DFT results

* Ba2Cu2ZrS5 (#12), at 300 kelvin: r²SCAN κ_L 2.1 W/mK, isotope-pure lattice thermal conductivity (LTC) 2.1 W/mK, lattice contribution to the thermal conductivity with 100 nm grains 1.6 W/mK, phononic thermal diffusivity 1.2 mm²/s, volumetric heat capacity at constant volume 1.73 MJ/(m³ K), mode-heat-capacity-weighted average anharmonic linewidth as a percentage of frequency 4.1
* Sc2Zr2N3 (#12): r²SCAN intraband plasma frequency Ω_p 3.0 eV, RMS Fermi speed 0.40 ×10⁶ m/s, logarithmic average phonon frequency ω_log 32 meV, ħω̄_2 40 meV, λ⟨ω²⟩ 500 meV², median phonon energy weighted by α²F(ω)/ω 30 meV
* SrLaAuTe2Se (#63), n-type carriers: r2SCAN+SOC (remark: The undoped crystal's own electrons and holes change the coefficient by 10 μV/K or more up to 10¹⁸ per cm³ at 900 K, and the second set's often at heavier doping and lower temperature too. Those values hang on the gap, and on giving electrons and holes the same relaxation time. r2SCAN usually makes a gap too narrow. HSE06 gives these bands a gap of 1.34 eV) thermoelectric power (TEP) at 600 K with doping of 1e+18 per cubic centimetre -559 μV K⁻¹, thermoelectric power (TEP) at 600 K with doping of 1e+19 per cubic centimetre -363 μV K⁻¹, thermoelectric power (TEP) at 600 K with doping of 1e+20 per cubic centimetre -182 μV K⁻¹, thermoelectric power (TEP) at 600 K with doping of 1e+21 per cubic centimetre -63 μV K⁻¹
* Ag2HgSiS4 (Pmn21), holes: r2SCAN+SOC (remark: The undoped crystal's own electrons and holes change the coefficient by 10 μV/K or more up to 10¹⁸ per cm³ at 900 K, and the second set's often at heavier doping and lower temperature too. Those values hang on the gap, and on giving electrons and holes the same relaxation time. r2SCAN usually makes a gap too narrow. HSE06 gives these bands a gap of 1.65 eV) thermoelectric power (TEP) at 900 K with doping of 1e+18 per cubic centimetre 547 μV K⁻¹, thermoelectric power (TEP) at 900 K with doping of 1e+19 per cubic centimetre 484 μV K⁻¹, thermoelectric power (TEP) at 900 K with doping of 1e+20 per cubic centimetre 292 μV K⁻¹, thermoelectric power (TEP) at 900 K with doping of 1e+21 per cubic centimetre 128 μV K⁻¹